Calculated properties

PBEsol run on tetragonal Mg₄Bi₂N(100) [I4/mmm], 10.9 Å film finished: density of states within about 0.2 eV of the Fermi energy = 0.381 states/eV per atom
r²SCAN run on MgVRu2 [P4/mmm] finished: density of states within about 0.2 eV of the Fermi energy = 0.647 states/eV per atom, mean Fermi velocity ⟨v_F⟩ = 3.999 10⁵ m/s
r²SCAN run on CaZn₂GaAl, (100) thin film, about 10 Å thick ({100} on the underlying tetragonal axes), with In for the outermost Al (remark: doubtful) finished: density of states within about 0.2 eV of the Fermi energy = 0.361 states/eV per atom
optPBE-vdW run on orthorhombic TiCoNi₂Al₂(010) [Cmmm], 12.4 Å film finished: density of states within about 0.2 eV of the Fermi energy = 0.496 states/eV per atom
PBEsol run on tetragonal ordered Hf₀.₅Zr₀.₅Ga(100) [I4̄m2], 9.6 Å film finished: density of states within about 0.2 eV of the Fermi energy = 0.850 states/eV per atom
r²SCAN run on Pt2Cu13 [P-1], (001) surface, 10.9 Å film finished: density of states within about 0.2 eV of the Fermi energy = 0.320 states/eV per atom
HSE06 run on monoclinic PdNi₂Sn₄ [C2/m] finished: density of states within about 0.2 eV of the Fermi energy = 0.285 states/eV per atom
vdW-DF2 run on CaZn3Ge2 [C2/m], (100) surface, 7.2 Å film finished: density of states within about 0.2 eV of the Fermi energy = 0.291 states/eV per atom
PBEsol run on Ti6NO2 [P-31m], (11-20) surface, 5.1 Å film finished: density of states within about 0.2 eV of the Fermi energy = 1.532 states/eV per atom
r²SCAN run on CoNi2B [Cmcm], (110) surface, 7.8 Å film finished: density of states within about 0.2 eV of the Fermi energy = 0.652 states/eV per atom, spin polarization near the Fermi level = -40.30 %, largest local magnetic moment (spin contribution) = 1.924 μ_B
HSE12s run on monoclinic Cu₂InSe₂S(010) [Cc], 11.7 Å film finished: density of states within about 0.2 eV of the Fermi energy = 0.499 states/eV per atom
HSEsol run on trigonal BaLaNi₂As₂(112̄0) [P3̄m1], 4.1 Å film finished: density of states within about 0.2 eV of the Fermi energy = 0.429 states/eV per atom
HSEsol+SOC run on trigonal ZrCo₂P₂ [P3̄m1] finished: density of states within about 0.2 eV of the Fermi energy = 0.567 states/eV per atom
r²SCAN run on HfNb2Si2, (100) film, about 10 Å thick (on the ordered crystal's own axes), with Zr for the outermost Nb finished: density of states within about 0.2 eV of the Fermi energy = 0.629 states/eV per atom
r²SCAN run on ScHfAu₄, (010) thin film, about 9 Å thick ({100} on the underlying tetragonal axes) finished: density of states within about 0.2 eV of the Fermi energy = 0.473 states/eV per atom
r²SCAN+SOC run on tetragonal MoRh₄Pt₄(100) [I4/mmm], 4.1 Å film finished: density of states within about 0.2 eV of the Fermi energy = 1.568 states/eV per atom
HISS run on orthorhombic V₅Au(100) [Cmmm], 8.7 Å film finished: density of states within about 0.2 eV of the Fermi energy = 0.643 states/eV per atom
r²SCAN run on hexagonal YPtP [P6̄m2] finished: density of states within about 0.2 eV of the Fermi energy = 0.360 states/eV per atom, mean Fermi velocity ⟨v_F⟩ = 5.590 10⁵ m/s
PBEsol run on tetragonal Ta₂NbSi₂(100) [P4/mbm], 10.0 Å film finished: density of states within about 0.2 eV of the Fermi energy = 0.634 states/eV per atom
HSE06 run on ScPd6Sn2 [P-62m], (10-10) surface, 6.5 Å film (remark: doubtful) finished: density of states within about 0.2 eV of the Fermi energy = 0.286 states/eV per atom
v2-sregTM run on Ti2W [I4/mmm], (110) surface, 9.0 Å film finished: density of states within about 0.2 eV of the Fermi energy = 1.481 states/eV per atom
LDA run on monoclinic Pt₂Pd₄In [C2/m] finished: density of states within about 0.2 eV of the Fermi energy = 0.980 states/eV per atom
SG4 run on monoclinic MgCu₅(100) [C2/m], 11.6 Å film finished: density of states within about 0.2 eV of the Fermi energy = 0.358 states/eV per atom
r²SCAN+rVV10 run on tetragonal VCo₄Al₅(110) [P4/mmm], 5.9 Å film (remark: doubtful) finished: density of states within about 0.2 eV of the Fermi energy = 0.383 states/eV per atom, spin polarization near the Fermi level = 11.12 %, largest local magnetic moment (spin contribution) = 1.891 μ_B
r²SCAN run on orthorhombic V₃W₃Mo₂(100) [Immm], 7.7 Å film finished: density of states within about 0.2 eV of the Fermi energy = 0.917 states/eV per atom
HSE06 run on trigonal AgMnSe₂(112̄0) [P3̄m1], 5.6 Å film finished: density of states within about 0.2 eV of the Fermi energy = 0.314 states/eV per atom, spin polarization near the Fermi level = 100 %, largest local magnetic moment (spin contribution) = 4.391 μ_B
LDA run on monoclinic GaAlAsSb(010) [Cm], 10.6 Å film (remark: doubtful) finished: density of states within about 0.2 eV of the Fermi energy = 0.353 states/eV per atom
r²SCAN run on tetragonal RhPdBi₄(101) [P4/mmm], 3.9 Å film (remark: doubtful: the k-mesh, or the interpolation on it, may be too coarse) finished: density of states within about 0.2 eV of the Fermi energy = 0.523 states/eV per atom
HSE06 run on tetragonal U₂O₂Te [I4/mmm] (remark: doubtful) finished: density of states within about 0.2 eV of the Fermi energy = 0.199 states/eV per atom, spin polarization near the Fermi level = 99.99 %
PBEsol run on Au₃Ga₂Al, (001) thin film, about 10 Å thick ({001} on the underlying tetragonal axes) (remark: doubtful) finished: density of states within about 0.2 eV of the Fermi energy = 0.254 states/eV per atom
LDA run on tetragonal LaNiCuSi₂(100) [P4/nmm], 6.1 Å film finished: density of states within about 0.2 eV of the Fermi energy = 0.687 states/eV per atom
r²SCAN run on tetragonal CrRh₄(110) [I4/m], 4.2 Å film finished: density of states within about 0.2 eV of the Fermi energy = 1.294 states/eV per atom, spin polarization near the Fermi level = 33.39 %, largest local magnetic moment (spin contribution) = 2.961 μ_B